Calculated properties

Q: What does DFT-r2SCAN give for Cd3S2Se (Immm, orthorhombic)?
A: The atomic volume is 21.2 Å^3/atom.

Q: What does DFT-r2SCAN give for ordered Cd0.6Mg0.4Te (I-4m2, tetragonal)?
A: The formation energy from the elements is -0.76 eV atom⁻¹.

Task: estimate the DFT-PBEsol result for LaAgSeS (P3m1, trigonal).
Answer: C13 42.12 GPa, C33 90.01 GPa, C44 6.00 GPa and ν (Hill average) 0.385

Task: estimate the DFT-r2SCAN result for K2Sb2STe2Se (P1, triclinic) (remark: without LO-TO splitting).
Answer: top zone-centre optical mode 329 cm⁻¹

Task: estimate the DFT-r2SCAN result for GaAl2As3 (P6_3mc, hexagonal).
Answer: theoretical lowest direct band-gap energy E_dir 1.532 eV

Q: What does DFT-HSE06 give for ZrNbAlGa3 (R3m, rhombohedral)?
A: The theoretical electronic band gap is 0.00 eV.

Q: What does DFT-HSE06 give for Pb3Hg2Se3Te2 (Cm, monoclinic) (remark: doubtful: it relaxed to a cell whose proportions differ from the given one's by over 8%)?
A: The atomic volume is 31.1 Å^3/atom.

Q: What does DFT-r2SCAN give for RhNi7 (Fm-3m, cubic) (remark: without LO-TO splitting)?
A: The top zone-centre optical mode is 307 cm⁻¹.

Task: estimate the DFT-HSE06 result for TiMo2TaSi4 (Pmm2, orthorhombic) (remark: doubtful: it includes the strain energy of another functional's geometry).
Answer: formation energy from the elements -0.34 eV atom⁻¹

Task: estimate the HSE12s result for Cu2SnTe3 (Imm2, orthorhombic) ((001) in-plane biaxial strain of +0.8%).
Answer: atomic volume 29.4 Å^3/atom

Q: What does DFT-PBEsol give for ordered Hf0.8Zr0.2 (I4/m, tetragonal)?
A: The bulk resistivity at room temperature is 40.6 μΩ-cm.

Q: What does optB88-vdW give for Bi2SeTe2 (C2/m)?
A: The ω_max(Γ) of the simulation cell is 146.3 cm⁻¹.

Task: estimate the SCAN result for KLaTi2O6 (C2/m, monoclinic) (remark: doubtful: it includes the strain energy of another functional's geometry).
Answer: formation energy from the elements -3.32 eV atom⁻¹

Q: What does DFT-r2SCAN give for SrY2F8 (C2/m, monoclinic) (-1.5% uniaxial strain parallel to [001])?
A: The a-axis lattice constant is 6.904 Å, the cell length b is 10.28 Å, the cell length c is 4.141 Å, the volumetric mass density is 4.817 g/cm^3, the average nearest-neighbour interatomic distance is 2.272 Å and the shortest center-to-vertex distance in the Sr coordination polyhedron is 2.535 Å.

Task: estimate the DFT-r2SCAN result for TaW3Ni2 (Fmm2, orthorhombic) (remark: without LO-TO splitting).
Answer: top zone-centre optical mode 356 cm⁻¹

Task: estimate the PET-OMat-S (machine-learned potential) result for Pd6CuAu2Zn3 (Cmmm, orthorhombic) (under 20 GPa) (remark: without LO-TO splitting).
Answer: top zone-centre optical mode 262 cm⁻¹

Q: What does DFT-PBEsol give for Sr2Ir3Cu (R-3m, rhombohedral)?
A: The N(E) within ~0.2 eV of E_F is 1.009 states/eV per atom, the Hill shear modulus is 45.63 GPa, the E_VRH is 123.3 GPa, the C11 is 220.3 GPa, the C12 is 151.2 GPa and the C13 is 79.52 GPa.

Task: estimate the rVV10 result for CH4 (I-43m, cubic) (under 0.5 GPa) (remark: doubtful: two programs disagree under rVV10).
Answer: frequency of the lowest Γ-point optical mode (negative values denote imaginary frequencies) 198.7 cm⁻¹

Task: estimate the DFT-r2SCAN result for K2SnH6 (P-3m1, trigonal).
Answer: harmonic average of the effective mass of holes over crystal directions 0.792 m₀

Q: What does HSEsol+SOC give for Lu2InSn3O6 (C2/m, monoclinic) ((010) in-plane biaxial strain of -2%)?
A: The N(E) within ~0.4 eV of E_F is 0.109 states/eV per atom and the mean in-plane stress σ_∥ (positive = tensile) is -5.089 GPa.

Q: What does DFT-r2SCAN give for ThCr2Si2-type SrRh2As2?
A: The C33 is 95.16 GPa, the C44 is 22.58 GPa, the ν (Hill average) is 0.325, the isotropic aggregate V_P is 4.215 km s⁻¹, the speed of sound (shear waves, polycrystal) is 2.148 km s⁻¹ and the Θ_D (elastic) is 264.2 K.

Q: What does DFT-PBEsol give for ZrTiHf2O8 (Immm, orthorhombic) (in the ZrTiGe2O8 lattice)?
A: The theoretical lowest direct band-gap energy E_dir is 3.096 eV.

Q: What does rVV10 give for InGaAt6 (C2) (remark: doubtful: the gap is so narrow that the bands may be inverted)?
A: The electron effective mass m* is 0.07 m₀.

Q: What does GLLB-SC give for ordered Ge2.5Sn0.5N4 (R-3m, rhombohedral)?
A: The theoretical lowest direct band-gap energy E_dir is 2.482 eV.

Task: estimate the DFT-HSE06 result for ScInAlN3 (P3m1, trigonal) ((0001) in-plane biaxial strain of +2%).
Answer: theoretical electronic band gap 2.92 eV

Task: estimate the MACE-MPA-0 (machine-learned potential) result for Ti4S7O (P1, triclinic) (remark: doubtful).
Answer: bulk modulus K 22 GPa

Task: estimate the DFT-r2SCAN result for RbKCa2As2 (P4mm).
Answer: atomic volume 34.3 Å^3/atom

Task: estimate the PET-MAD-S 1.6 (machine-learned potential) result for Ba4ZnIn (P4/mmm, tetragonal).
Answer: bulk modulus K 14 GPa

Task: estimate the DFT-r2SCAN result for Sr2As2O2TeSe2 (C2/m, monoclinic).
Answer: volumetric mass density 4.959 g/cm^3, average nearest-neighbour interatomic distance 2.269 Å, a-axis lattice constant 13.23 Å, cell length b 3.972 Å, cell length c 9.768 Å and conventional unit cell angle β 123.0 deg

Q: What does BEEF-vdW give for NiCN2 (P-6m2)?
A: The maximum local spin moment is 1.332 μB.

Task: estimate the AFQMC result for Al4NP2As (Pmm2, orthorhombic).
Answer: E_coh 4.363 eV atom⁻¹

Task: estimate the DFT-HSE06 result for TiNiC (P-62m, hexagonal).
Answer: N(E) within ~0.2 eV of E_F 0.107 states/eV per atom